Computed values

SG4 predicts that a (100)-oriented surface of tetragonal F1 P1 Ru1 Sr1 (P4/nmm) (film thickness 14.0 Å) (remark: doubtful: it includes the strain energy of another functional's geometry) has an E_surf of 1.3 J m-2.